DFT results

Q: What does r²SCAN+rVV10 give for InTaSe2 in P-6m2 (wavelength: 633, thickness: 10)?
A: The yellowness (b*) is 7, the chroma in the L*a*b* color space is 8, the fraction of incident solar radiation absorbed by a flat surface is 53 %, the T_vis (daylight, 10 nm thick film) is 49 %, the hyperbolic bandwidth is 0.19 eV and the polarised reflectance contrast ΔR at 633 nm is 15 points.

Task: estimate the r²SCAN+rVV10 result for Cs2In7Sb in P4mm (wavelength: 633, thickness: 10).
Answer: yellowness (b*) 1, chroma in the L*a*b* color space 4, fraction of incident solar radiation absorbed by a flat surface 44 %, T_vis (daylight, 10 nm thick film) 25 %, hyperbolic bandwidth 0.00 eV and polarised reflectance contrast ΔR at 633 nm 6 points

Task: estimate the r2SCAN result for tetragonal Cu4Ge in I4/m (wavelength: 633, thickness: 10).
Answer: yellowness (b*) 3, chroma in the L*a*b* color space 4, fraction of incident solar radiation absorbed by a flat surface 26 %, T_vis (daylight, 10 nm thick film) 30 %, hyperbolic bandwidth 0.00 eV and polarised reflectance contrast ΔR at 633 nm 3 points